- monoclinic HfO₂, calcium–sulfur defect pair (Ca(Hf)–S(O)), minimum-energy configuration at every charge state: HSE06 (remark: not checked against measurements) lowest principal value of the force dipole tensor at defect charge q = 0 (positive when it dilates the crystal) 12.7 eV, intermediate principal elastic dipole component, charge 0 (sign convention: positive = expansive) 17.8 eV, P_1 in the 0 charge state (elastic dipole principal values ordered P_1 ≥ P_2 ≥ P_3, positive for dilatation of the crystal) 30.6 eV